First-principles data

## SrCa<sub>3</sub>Se<sub>4</sub> (P4/mmm), 600 K
r²SCAN+rVV10 results
median free path (heat carriers): 15 nm
median speed (heat carriers): 2.4 km/s
median lifetime (heat carriers): 6.3 ps

## BeSnSb<sub>2</sub> (I-42d), 600 K
r²SCAN+rVV10 results
median free path (heat carriers): 270 nm
median speed (heat carriers): 2.0 km/s
median lifetime (heat carriers): 110 ps

## Mo<sub>2</sub>TeSe<sub>3</sub> (P-6m2), 600 K
r²SCAN+rVV10 results
median free path (heat carriers): 53 nm
median speed (heat carriers): 2.7 km/s
median lifetime (heat carriers): 14 ps

## InSe<sub>2</sub>O<sub>5</sub>F (C222<sub>1</sub>), 300 K
r2SCAN results
median free path (heat carriers): 22 nm
median speed (heat carriers): 2.0 km/s
median lifetime (heat carriers): 10 ps

## Cs3V2Cl9 (P63/mmc), at 300 K
r²SCAN+U+rVV10 results
median free path (heat carriers): 15 nm
median speed (heat carriers): 1.5 km/s
median lifetime (heat carriers): 7.0 ps

## MgGaRhO4 (P4122), at 600 K
r2SCAN results
median free path (heat carriers): 85 nm
median speed (heat carriers): 3.9 km/s
median lifetime (heat carriers): 18 ps

## chalcopyrite BeSnP<sub>2</sub>, 300 K
r2SCAN results
median free path (heat carriers): 430 nm
median speed (heat carriers): 3.0 km/s
median lifetime (heat carriers): 140 ps

## lanthanum borate (Pnma), 300 K
r2SCAN results
median free path (heat carriers): 17 nm
median speed (heat carriers): 2.9 km/s
median lifetime (heat carriers): 5.7 ps

## Y<sub>5</sub>AgSe<sub>8</sub> (F-43m), 600 K
r²SCAN+rVV10 results
median free path (heat carriers): 19 nm
median speed (heat carriers): 1.7 km/s
median lifetime (heat carriers): 8.7 ps

## PdVF<sub>6</sub> (P-1), 600 K
r²SCAN+U results
median free path (heat carriers): 11 nm
median speed (heat carriers): 2.9 km/s
median lifetime (heat carriers): 3.7 ps

## SrMg3Si2 (C2/m), at 300 K
r2SCAN results
median free path (heat carriers): 33 nm
median speed (heat carriers): 3.3 km/s
median lifetime (heat carriers): 9.5 ps

## B2 TiCo (Pm-3m), at 300 K
r2SCAN results
median free path (heat carriers): 49 nm
median speed (heat carriers): 2.7 km/s
median lifetime (heat carriers): 18 ps